second transition state in the aqueous cleavage of the P-O bond of PH(O)(OCH2CH3)-OCH2CH3 by OH⁻, 3 further explicit waters, etchant at 1 mol/L, associative path; at this point: P-O breaks and 2 H transfers; B3LYP-D4/C-PCM; P-O distance (bond to the leaving group) 2.147 Å; magnitude of the imaginary frequency 132 cm-1
formation of the Ru(CO)2⁺/F⁻ ion pair in electron collisions with free RuF(CO)2 molecules; r2SCAN-D4//ωB97X-D3(BJ) (remark: not checked against measurements); thermochemical threshold energy at 0 K 9.31 eV
unmodified cobalt (0001), ordered monolayer of the thiol C8H18S (R-SH → RS* + ½ H2, R = octyl), 5.44 molecules per square nanometre, with 2 in the computational cell; BEEF-vdW on rev-vdW-DF2 geometries (remark: not checked against measurements; uncertain by about 0.2 μB); change in the ferromagnetic slab's spin moment on coating -0.4 μB per molecule
Cs7O [P-6m2, hexagonal], r2SCAN-relaxed structure; LAK; mean Fermi velocity 3.56 ×10⁵ m/s
hexagonal wurtzite AlN with 4.17% anion-site P doping, variable-cell relaxation to zero stress, Al48P2N46 supercell; LDA (remark: the same calculation in r2SCAN+rVV10 missed its lab check); optical permittivity perpendicular to c 4.69; optical permittivity along c 4.99
α-cristobalite SiO2(101) with 4.9 F per nm², after adsorbing 0.6 HF per nm², 1.63 nm² cell; r2SCAN+rVV10 (remark: a rebuilt layer, which a real surface needn't reach); mean Bader charge before the modification (lifted surface O bonded to 1 H of the added atoms) -1.68 e; mean Bader charge after the modification (lifted surface O bonded to 1 H of the added atoms) -1.44 e; mean length of the intact back bonds to Si before the modification (lifted surface O bonded to 1 H of the added atoms) 1.615 Å; mean length of the intact back bonds to Si after the modification (lifted surface O bonded to 1 H of the added atoms) 1.607 Å
fluorine interstitial (F_i) in amorphous Ga2O3, site where it relaxes to a fluoride ion in charge state -1, F coordinated to two Ga atoms at 2.03 and 2.08 Å, EF at the CBM, relative to ½F2; r2SCAN (remark: a learned potential made the glass; not checked against measurements; one site in one model); formation energy (charge -1) -3.48 eV
hydroxylated m-HfO2(-111) with terminal and bridging OH coverages of 2.3 and 2.3 nm⁻², C atom (bonded to 3 H and C) of intact adsorbed BuPO3H2, adsorbed at an areal density of 0.76/nm²; r2SCAN on r2SCAN+rVV10 geometries (remark: at best metastable, as a reacted form is lower); Bader charge of C (ground state) 0.04 e; Bader charge of C (with the core hole, counting its charge) -1.08 e; adsorbate's gain of Bader electrons with the core hole (which overstates the charge transfer) 0.06